Calculated properties

- Hf4InC2Se [P-6m2]: r2SCAN volume 17 A^3/atom
- CdZn3S2Te2 [R3m]: r2SCAN (remark: without LO-TO splitting) top zone-centre optical mode 327 cm^-1
- barium magnesium oxide BaMg2O3 [Immm], at 8 GPa: r2SCAN volume 12 A^3/atom
- Pt2AgAu intermetallic [P2/m]: PBEsol (remark: without LO-TO splitting) top zone-centre optical mode 204 cm^-1